Calculated properties

Calculations on the [BOF2(OH)]²⁻ anion in water (tetrahedral, singlet) with B3LYP-D4/C-PCM with 12 explicit outer waters yield an average B–F bond length of 1.484 Å, an average B–O(oxo) bond length of 1.389 Å, an average boron–hydroxide bond distance of 1.473 Å, a number of solute–outer water hydrogen bonds with the solute as donor of 1 and a no. of H-bonds accepted from outer H₂O of 6.